Task: estimate the GW (G₀W₀@r²SCAN) result for HgMgS2 (No. 156).
Answer: calculated min. direct gap 1.99 eV, Z(VBM) 0.75, QP renormalization factor Z_CBM 0.79, calculated fundamental gap including spin–orbit effects 1.96 eV and calculated direct band gap with SOC 1.96 eV

Task: estimate the HSE06 result for N8Ru3Sr8 (No. 12).
Answer: calculated min. direct gap 0.13 eV